Computed values

| Formula | Space group | Case | Method | Bulk modulus [GPa] |
|---|---|---|---|---|
| Lu2NiMnO6 | P21/c | - | r²SCAN+U | 201 |
| MnPd3Ge2 | P-62m | - | DFT-r2SCAN | 143 |
| MgHg2Se2S | Cmc21 | - | r²SCAN+rVV10 | 55 |
| In2Ti2O7 | Fd-3m | - | DFT-r2SCAN | 206 |
| scheelite-type KIO4 | - | - | DFT-r2SCAN | 26 |
| Zr3Tc2Ag | P4/mmm | - | r²SCAN+rVV10 | 147 |
| KNaO | P4/nmm | - | DFT-r2SCAN | 43 |
| Ti2CrRh | P4/mmm | without spin polarization | DFT-r2SCAN | 196 |
| TlCrO3 | Pnma | - | r²SCAN+U+rVV10 | 203 |
| Nb5Ir7 | Pmm2 | - | DFT-r2SCAN | 281 |
| AgPSe | Pnma | - | DFT-r2SCAN | 53 |
| Cu2CdIn2Se5 | Cm | - | DFT-r2SCAN | 59 |